Simulation summary

PBEsol predicts that NiAs-type PtSn (under 6 GPa) has an elastic Debye temperature of 239.3 K. PBEsol predicts that Pb4Te3Se (Pm-3m) has an elastic Debye temperature of 188.8 K. PBEsol gives wurtzite CdS (P63mc) (at 4.5 GPa) an elastic Debye temperature of 188.9 K. As measured, CdS (wurtzite, P63mc) at ambient pressure has a Debye temperature of 219.32 K (from elastic constants). PBEsol gives YMg (R-3m) an elastic Debye temperature of 274.1 K.